{"formula": "Ta2WMoP4", "sg": "Pmm2", "case": "+1% uniaxial strain along [100], other dimensions held", "xc": "r2SCAN", "mean nearest-neighbor separation [angstrom]": 2.483, "minimum first-shell distance around Mo [angstrom]": 2.468, "longest Mo–neighbour distance in the first coordination sphere [angstrom]": 2.477}